Formula  Case  Method  Remark  net Mo growth per cycle at 400 °C [atoms/nm²]
Mo deposition on an Mo(110) substrate by thermal ALD with sequential exposures to Mo(CH2CHCHCH2)3 and then H2O2  doses: 10 Pa for 2 s then 100 Pa for 10 s, with 5 s purges  a mean-field microkinetic model on rev-vdW-DF2 (worse than guessing on published processes)  this model missed its lab check; depends on steps whose barriers are unknown; the precursor already loosens a ligand as it lands; the model has no sink for the precursor's carbon, so any that stays limits growth; saturation is unsure, as dense layers rebuild the surface; self-limited growth  1.7